Computed values

When YSc2InN4 (I4/mmm) is calculated with PET-MAD-S 1.6 (machine-learned potential) (remark: without LO-TO splitting), the highest-frequency Γ mode without LO–TO splitting is 530 cm-1. We ran r2SCAN on RhRu3 (Pmm2) and found that its V/N is 13.5 Å^3/atom. We ran B1WC on MgBi2S6 (C2/m) and found that its calculated band gap E_g is 1.33 eV. We ran HSE06 on SrNiF6 (R-3m) (-3% biaxial strain in the (11-20) plane) and found that its calculated band gap E_g is 3.78 eV.